In1 Pd2 Sn1 Sr1 [P4/nmm]
functional: r²SCAN
D_calc: 7.60 g/cm³

Lu1 Mo1 Na2 O8 P1 [Ibca]
functional: r²SCAN
D_calc: 4.35 g/cm³

Ge1 Mo1 O6 Zr1 [P4_2nm]
functional: r2SCAN+U
D_calc: 5.85 g/cm³

MnPdPtGa [I-4m2]
functional: r²SCAN
remark: elastically unstable
D_calc: 12 g/cm³

Cr1 O12 P3 Ti1 [P1]
functional: r2SCAN+U
D_calc: 2.93 g/cm³

O6 Rh1 Sr2 Zr1 [P-1]
functional: r²SCAN
D_calc: 5.98 g/cm³

Ba1 Co1 La1 Mg2 [P4/mmm]
functional: r²SCAN
D_calc: 4.42 g/cm³

Mn2Ru [Fd-3m]
functional: r²SCAN
D_calc: 8.83 g/cm³

C5H4BaN2O5 [P-1]
functional: r2SCAN+rVV10
D_calc: 2.85 g/cm³

Bi2 In9 Zn1 [P4/mmm]
functional: r²SCAN
D_calc: 7.83 g/cm³

Mo2 S6 W1 [P3m1]
functional: r2SCAN+rVV10
D_calc: 5.62 g/cm³

H2 O8 P2 Zr1 [I4_1cd]
functional: r²SCAN
D_calc: 2.71 g/cm³
experiment: H2 O8 P2 Zr1 (α): density 2.62 g/cm³

Ag4TeS [Imma]
functional: r²SCAN
D_calc: 7.37 g/cm³
experiment: Ag4TeS (cervelleite, P21/c): density 8.53 g/cm³ (X-ray density)

Cl4 Cs2 F2 Mn1 [I4/mmm]
functional: r2SCAN+U+rVV10
D_calc: 3.51 g/cm³

Sr3WO6 [Cc]
functional: r²SCAN
D_calc: 6.29 g/cm³

Hf4NiRh [I422]
functional: r²SCAN
D_calc: 13.1 g/cm³

Hf1 Pd3 Sc2 [Cmmm]
functional: r²SCAN
D_calc: 8.96 g/cm³

Ba2Au4GeSb3 [P-4m2]
functional: r2SCAN+rVV10
D_calc: 9.83 g/cm³

Na2 O6 Si1 U1 [I4_1/acd]
functional: r²SCAN
D_calc: 4.87 g/cm³
experiment: density 4.85 g/cm³ (single crystal)

Ni1 O3 Pr1 [Pnma]
functional: r2SCAN+U
D_calc: 7.31 g/cm³

AgBiCuO4 [Imma]
functional: r²SCAN
D_calc: 7.72 g/cm³

A15 Nb3Pb [Pm-3n]
functional: r²SCAN
D_calc: 10.5 g/cm³

Ca1 Ga1 Ge1 Pt2 [P4/nmm]
functional: r²SCAN
remark: elastically unstable
D_calc: 10.2 g/cm³

NiPt6Sn [P4/mmm]
functional: r²SCAN
D_calc: 18.2 g/cm³

Ce1 Zn1 [Pm-3m]
functional: r²SCAN
D_calc: 6.85 g/cm³

H4 N1 O3 V1 [Pbcm]
functional: r2SCAN+rVV10
D_calc: 2.41 g/cm³
experiment: density 2.326 g/cm³ (orthorhombic)

C10H14N8NiO2 [C2/m]
functional: r2SCAN+rVV10
D_calc: 1.60 g/cm³

Ca4 Pt1 Zn1 [C2/c]
functional: r²SCAN
remark: elastically unstable
D_calc: 3.90 g/cm³

Cr5 P3 [I4/mcm]
functional: r²SCAN
D_calc: 6.08 g/cm³

TlMgAsO4·6H2O [Pmn2_1]
functional: r2SCAN+rVV10
D_calc: 3.30 g/cm³

Nb1 O6 Sr2 Ti1 [C2/m]
functional: r2SCAN+U
D_calc: 5.46 g/cm³

CaCr2O7 [P21]
functional: r²SCAN
D_calc: 2.49 g/cm³